First-principles data

RPBE//rev-vdW-DF2 predicts that Ir(CH2CHCH2)3* → Ir(CH2CHCH2)2(CH2CCH2)* + H* on Ir(111) precovered with 5.6 NH/nm² (in-plane cell area 1.61 nm²) (remark: the layer has a lower arrangement that the search missed; the search may have missed a lower arrangement of the layer; it binds differently on the clean surface) has a change in apparent activation energy relative to the clean surface, both measured from the gas phase of 1.22 eV. r2SCAN on r2SCAN+rVV10 geometries gives an N atom (in C8H25N4Sn; bonded to 2 C and Sn) of reacted Sn(NMe2)4 (turned into C8H25N4Sn (with H from the slab, on Hf and O)) on hydroxylated m-HfO2(001) slab with 7.6 bridge-bonded OH per nm² of surface (surface coverage 0.95 nm⁻²) (remark: other products may be lower) a Bader charge on N in the ground state of -1.30 e, a Bader atomic charge q(N) in the core-hole final state, hole charge counted of -1.19 e and an adsorbate Bader electron gain in the core-hole state (overstates charge transfer) of 0.16.